pair of neutral Ne and Tl atoms in vacuum, state: lowest found, energy reference: free atoms; scalar-relativistic Hartree-Fock (remark: not checked against measurements); potential energy of interaction with the atoms 0.25 Å apart: 7800.1 eV; potential energy of interaction with the atoms 0.3 Å apart: 5014.1 eV; potential energy of interaction with the atoms 0.35 Å apart: 3385.9 eV; potential energy of interaction with the atoms 0.4 Å apart: 2377.5 eV; potential energy of interaction with the atoms 0.45 Å apart: 1711.9 eV; potential energy of interaction with the atoms 0.5 Å apart: 1252.7 eV
pair of neutral Tc and Hf atoms in vacuum, state: lowest found, energy reference: free atoms; scalar-relativistic CCSD(T) (remark: not checked against measurements; lacks spin-orbit coupling, which matters here); potential energy of interaction with the atoms 1.1 Å apart: 122.7 eV; potential energy of interaction with the atoms 1.2 Å apart: 72.33 eV; potential energy of interaction with the atoms 1.3 Å apart: 41.32 eV
isolated neutral Rb–Rb atom pair, state: lowest found, energy reference: free atoms; scalar-relativistic r²SCAN (remark: not checked against measurements); potential energy of interaction with the atoms 0.7 Å apart: 691.3 eV; potential energy of interaction with the atoms 0.8 Å apart: 437.2 eV; potential energy of interaction with the atoms 0.9 Å apart: 291.5 eV; potential energy of interaction with the atoms 1 Å apart: 199.7 eV; potential energy of interaction with the atoms 1.1 Å apart: 139.2 eV; potential energy of interaction with the atoms 1.2 Å apart: 98.80 eV
pair of neutral V and Ir atoms in vacuum, state: lowest found, energy reference: free atoms; scalar-relativistic Hartree-Fock (remark: not checked against measurements; lacks spin-orbit coupling, which matters here); potential energy of interaction with the atoms 1 Å apart: 138.8 eV; potential energy of interaction with the atoms 1.1 Å apart: 84.78 eV; potential energy of interaction with the atoms 1.2 Å apart: 51.64 eV; potential energy of interaction with the atoms 1.3 Å apart: 31.39 eV; potential energy of interaction with the atoms 1.4 Å apart: 19.33 eV; potential energy of interaction with the atoms 1.5 Å apart: 12.21 eV
an isolated pair of neutral Ge and Rb atoms, lowest electronic state found, relative to the separate atoms; scalar-relativistic LDA (remark: not checked against measurements); potential energy of interaction with the atoms 0.7 Å apart: 589.9 eV; potential energy of interaction with the atoms 0.8 Å apart: 348.0 eV; potential energy of interaction with the atoms 0.9 Å apart: 217.9 eV; potential energy of interaction with the atoms 1 Å apart: 142.3 eV; potential energy of interaction with the atoms 1.1 Å apart: 94.95 eV; potential energy of interaction with the atoms 1.2 Å apart: 63.90 eV
pair of neutral Y and Re atoms in vacuum, state: lowest found, energy reference: free atoms; scalar-relativistic ωB97M-V (remark: not checked against measurements); potential energy of interaction with the atoms 0.8 Å apart: 605.8 eV; potential energy of interaction with the atoms 0.9 Å apart: 366.2 eV; potential energy of interaction with the atoms 1 Å apart: 222.9 eV
pair of neutral In and W atoms in vacuum, state: lowest found, energy reference: free atoms; scalar-relativistic ωB97M-V (remark: not checked against measurements; lacks spin-orbit coupling, which matters here); potential energy of interaction with the atoms 1.1 Å apart: 176.4 eV; potential energy of interaction with the atoms 1.2 Å apart: 116.2 eV; potential energy of interaction with the atoms 1.3 Å apart: 77.40 eV; potential energy of interaction with the atoms 1.4 Å apart: 51.40 eV; potential energy of interaction with the atoms 1.5 Å apart: 34.10 eV; potential energy of interaction with the atoms 1.6 Å apart: 22.61 eV
pair of neutral K and La atoms in vacuum, state: lowest found, energy reference: free atoms; scalar-relativistic ωB97M-V (remark: not checked against measurements); potential energy of interaction with the atoms 2 Å apart: 6.001 eV; potential energy of interaction with the atoms 2.2 Å apart: 2.876 eV; potential energy of interaction with the atoms 2.4 Å apart: 1.299 eV; potential energy of interaction with the atoms 2.6 Å apart: 0.505 eV; potential energy of interaction with the atoms 2.8 Å apart: 0.076 eV; potential energy of interaction with the atoms 3 Å apart: -0.180 eV